Calculated properties

At the r2SCAN + Boltzmann transport level, Si-terminated fluorite-structure CoSi₂(111) with 4.1 × 10¹⁴ O atoms/cm², randomly deposited and then annealed (sample mean, N = 2, first interlayer spacing as cut 0.77 Å to the next (Co) layer, 147 Å² per surface cell) (remark: this method missed its lab check on pure metals) shows a degree of diffuse electron scattering, 1 - p (0 when purely specular) of 0.791 and an excess resistivity × film thickness per surface, thick-film limit of 14.93 μΩ cm nm. According to PBE0-D3(BJ) on r2SCAN+rVV10 geometries, the reaction Si-O + HCl → Si-Cl + H-O of one molecule with one Si-O bond in organosilicate glass (SiCOH) with two methyl groups to three Si (modelled as Si27C18O45H54) (at one 1.64 Å bond picked for a low product, with the attacked Si bonded to 3 O and 1 C, and the leaving O to 2 Si at an angle of 140° to the bond) (remark: barely checked against measurements; the glass is a bond-switching model; probably about 0.2 eV too low, to judge by coupled cluster on molecules) has an ETS (vs. free gas + empty glass) of 1.00 eV and a reaction barrier measured from the molecule's most stable state beside the bond of 1.20 eV. According to transition-state theory on rev-vdW-DF2//r2SCAN+rVV10, the reaction GeH4(g) → GeH3* + H* (dissociative adsorption) at the two atoms of one dimer (bare Si and bare Si) on clean Si(001)-2×1 having a lone arsenic atom in the subsurface position just under the site (surface supercell of 2.36 nm²) (remark: r2SCAN+rVV10 missed its lab check on barriers) has a log10 of the number of barrier crossings per second per free site from the gas at 1 Torr, 400 °C of 2.0, a log10 of the number of barrier crossings per second per free site from the gas at 1 Torr, 600 °C of 2.3, a log10 of the number of barrier crossings per second per free site from the gas at 1 Torr, 800 °C of 2.5, a log10 of the number of barrier crossings per second per free site from the gas at 1 Torr, 1000 °C of 2.6, a log10[k(400 °C)/s⁻¹], starting from the adsorbed state of 9.2 and a log10[k(600 °C)/s⁻¹], starting from the adsorbed state of 9.9. At the r2SCAN+rVV10 level, the reaction RuCp2 → Ru(C5H5)* + C5H5* (dissociative adsorption) on unpassivated Rh(111) surface (surface supercell of 0.99 nm²) (remark: this method missed its lab check on barriers; a barrierless path may exist; a higher saddle may lie on the way; a lower path may exist; crowded by its periodic images; r2SCAN+rVV10's magnetism here may be an artefact; the saddle covers only a later part of the step; the saddle may be that of another motion) shows an activation energy from the start of the reaction path of 0.09 eV, an energy of the transition state above the separated reactants of -1.86 eV, a reverse activation barrier Ea(rev) of 0.91 eV and an energetic span of the reaction path (largest rise from any state to a later one) of 0.09 eV. At the rev-vdW-DF2 level, solid C3H9Cl3N2Si (SMILES CN(C)N(C)[Si](Cl)(Cl)Cl) (4 formula units per primitive cell of the P21/c molecular crystal) (remark: this method missed its lab check on differences between like compounds; melting and decomposition are ignored; this functional's sublimation energies depend on the pseudopotentials) shows a log10 VP (Pa, -25 °C) of -1.0, a log10 VP (Pa, 25 °C) of 1.7, a log10 VP (Pa, 75 °C) of 3.6 and a solid–vapour equilibrium temperature at 1 Torr of 307 K. According to harmonic transition-state theory on optB88-vdW//rev-vdW-DF2, the reaction SiI* → I* + Si* on Mo(110) (remark: the same calculation in rev-vdW-DF2 missed its lab check on barriers; the saddle is mainly another motion than the bond's breaking) has a log10(k1/s⁻¹), forward step, T = 200 °C of 10.8, a log10(k1/s⁻¹), forward step, T = 300 °C of 11.0, a log10(k1/s⁻¹), forward step, T = 400 °C of 11.2 and a log10(k_rev/s⁻¹) at 300 °C, per site at unit coverages of 0.1. According to ωB97X-D3(BJ), gaseous VS⁺ (triplet, cation of: vanadium monosulfide) has a zero point energy (ZPE) of 0.035 eV and an ωe of 561 cm⁻¹. According to r2SCAN+rVV10 on rescaled rev-vdW-DF2 geometries, the CoSi(100) slab with one Ru atom substituted at the Si site 3.0 Å below its Co/Si-terminated surface (remark: the same calculation in rev-vdW-DF2 missed its lab check on pure metals; the slab may have a lower magnetic state; the clean slab may be magnetic) has a formation energy of substitutional Ru on the Si site (referenced to the elemental solids) of 2.90 eV. According to transition-state theory on rev-vdW-DF2//r2SCAN+rVV10, the reaction tBuCOOH → C5H10O2(CH3)* (in which the surface's Si-C bond parts, with what it took from the surface in brackets; tBuCOOH = pivalic acid) on methylated amorphous SiO2 (a model of SiOCH), with 2.8 Si-CH3 and 1.4 OH per nm² (1.45 nm² cell, gas at 10 Pa) (remark: this method missed its lab check on sticking probabilities; one patch of a glass that a learned potential made; the slab may have a lower form; with estimated vibrations) has a log10(net TOF / s⁻¹) at 150 °C, without competing reactions of -31.3, a log10(net TOF / s⁻¹) at 250 °C, without competing reactions of -25.6, a log10(net TOF / s⁻¹) at 350 °C, without competing reactions of -21.7 and a log10(net TOF / s⁻¹) at 450 °C, without competing reactions of -18.9. At the HSE06 (partly with r2SCAN force constants) + T-matrix and Boltzmann transport level, a C-for-N substitution (C_N) in wurtzite AlN (charge 0, 1 unpaired e⁻, defect conc. 1E20/cm³) (remark: the same calculation in r2SCAN missed its lab check; leaves out scattering by the defect's spin or reorientation; from a small supercell, whose images affect the defect strongly) shows an average mass-only phonon-defect scattering rate at 2 THz of 0.00061 ns⁻¹, an average mass-only phonon-defect scattering rate at 3 THz of 0.0030 ns⁻¹, an average mass-only phonon-defect scattering rate at 4 THz of 0.0095 ns⁻¹, an average mass-only phonon-defect scattering rate at 6 THz of 0.052 ns⁻¹, an average mass-only phonon-defect scattering rate at 8 THz of 0.25 ns⁻¹ and an average mass-only phonon-defect scattering rate at 12 THz of 0.16 ns⁻¹. According to PBE0-D3(BJ)//ωB97X-D3(BJ), the gas-phase DEA pathway of V(OH)₃ with V(OH)₂⁻ as the ionic fragment and OH as the neutral fragment (remark: not checked against measurements; a ground state's spin is unsure) has a thermochemical onset at 0 K of 3.71 eV. At the LAK on r2SCAN geometries level, a Ga atom (bonded to 4 O at 1.84 to 1.87 Å) (the 2nd highest in coupling of 3 such) in amorphous InGaZnO₄ (a-InGaZnO₄) (pristine, quenched model 8) (remark: such values missed their lab check; a learned potential made the glass) shows a ⁷¹Ga quadrupole coupling C_Q (eQV_zz/h) of 9.9 MHz. According to r2SCAN+rVV10, phenol adsorbed on bare cubic TaN(100), distorted (non-dissociative adsorption, θ = 0.65 nm⁻²) (remark: the thin slab distorts; the surface is metastable, as it has a lower form) has a deformation energy of the substrate of 0.86 eV, an adsorbate preparation energy of 2.32 eV, an interaction energy between the deformed adsorbate and the deformed surface of -5.37 eV and an E_ads,nl (nonlocal dispersion part of the adsorption energy) of -0.71 eV. According to PBE0-D3(BJ)//ωB97X-D3(BJ), the gas-phase EI fragmentation Mg(NH₂) + e⁻ → [NH₂]⁺ + Mg + 2e⁻ (remark: not checked against measurements) has a thermochemical onset at 0 K of 13.01 eV. According to r2SCAN+rVV10, the reaction Hf(NEtMe)4 → C12H31HfN4* + H* (by C-H scission; Hf(NEtMe)4 = tetrakis(ethylmethylamido)hafnium) at a full inhibitor layer of ethanol (bound by EtOH → C2H5O* + ½ H2; 5.7 per nm²) on clean (0001) facet of Ru (supercell area of 1.57 nm²) (remark: not checked against measurements; a product has no bond to the surface, and might desorb; the inhibitors move aside, over an unknown barrier) has a ΔEr for forming the adsorbed products from the non-interacting reactants of 0.67 eV. According to r2SCAN+rVV10, an Pb atom adsorbed on free-standing defective graphene with a tetravacancy, one C and its first-neighbour shell being absent (in its adsorbed configuration) has a Bader effective charge of Pb, positive for electron loss of 0.94 e, a μ_Pb (Hirshfeld) of 0.00 μ_B, a total magnetisation of 0 μ_B and a distance of closest approach between Pb and C atoms of 2.47 Å. At the PBEsol on r2SCAN geometries level, slip by 1/2[1-11] on (110) in RuAl (Pm-3m) (under 2% tensile biaxial strain in the plane) (remark: not checked against measurements) shows an unstable stacking energy, atoms relaxed only perpendicular to the fault plane of 1069 mJ/m² and a γ-surface energy at the full slip vector, atoms relaxed only perpendicular to the slip plane of 748 mJ/m². According to PBEsol, Ti₂Ni₂In (P4₂/mnm) (r2SCAN-optimized geometry) has a ρ₀λ product along a (constant mean free path approximation) of 25.6 ×10⁻¹⁶ Ω m², a resistivity–mean free path product for transport along c, constant-λ approximation of 9.13 ×10⁻¹⁶ Ω m² and a ρλ product (constant mean free path, from the direction-averaged conductivity) of 16.0 ×10⁻¹⁶ Ω m². According to r2SCAN with HSE06 band edges + a polaron self-interaction correction, a Na-for-Al substitution (Na_Al) in alpha-Al₂O₃ (remark: the host's gap may be too narrow) has a (2-/1-) CTL above the VBM of 2.51 eV and a (2-/1-) CTL below the CBM of 5.60 eV. According to r2SCAN, Ge-alloyed polar Pca2₁ Hf₀.₅Zr₀.₅O₂ with Ge on 6.25% of cation sites (σ = 0, Hf₁₅Zr₁₅Ge₂O₆₄ SQS (one configuration), homogeneous P reversal through Pbcm, O anions traversing the metal planes) (remark: the same calculation in r2SCAN+rVV10 missed its lab check; real films switch at far lower fields) has an intrinsic coercive field from the maximum slope of the switching path, forward of 19.0 MV/cm and an intrinsic coercive field for backward switching, from the steepest slope of the energy path of 19.1 MV/cm. According to r2SCAN, a Zn atom (bonded to 4 O; 3.03 Å from the defect) at interstitial H (charge +1; as a hydroxyl; nearest metals Zn at 2.5 Å, In at 2.7 Å, Zn at 2.8 Å, Ga at 3.0 Å and Zn at 3.0 Å) in amorphous oxide with a metal composition of In:Ga:Zn = 1:3:2 (remark: not checked against measurements; a learned potential made the glass; without the cell's charged background, about 0.2 eV higher per unit of positive charge; with the core hole its sign may differ) has a Zn 1s XPS binding energy shift (initial-state approximation) referenced to the mean of all Zn sites in the defect-free film of -0.55 eV and an initial-state zinc 1s core-electron binding energy minus that of the same atom without the defect of 0.14 eV. At the ωB97X-D3(BJ) level, gaseous AlH2(SiH3) (name: dihydrido(silyl)aluminium) shows a net Hirshfeld charge on the Al atom of 0.43 e, a Hirshfeld charge on each terminal H atom bonded to the central Al of -0.16 e and a Hirshfeld charge of the silyl group of -0.11 e. At the ωB97M-V//r2SCAN+rVV10 level, the reaction Hf* + 4 F* + Al(CH3)3(g) → Hf vacancy + HfF3(CH3)(g) + AlF(CH3)2(g) at a top Hf atom (originally bonded to 5 F and 1 O) on amorphous HfO2 with 6.7 F per nm² (1.19 nm² cell) (remark: r2SCAN+rVV10 missed its lab check on which materials etch; one patch of a glass that a learned potential made; the surface is metastable, as it has a lower form) shows an overall reaction energy per atom removed of 4.58 eV. At the PBEsol level, the Σ19 [11̄0](116) symmetric tilt boundary in CsCl-type RhAl (remark: not checked against measurements) shows an interfacial energy of the grain boundary of 1.302 J/m².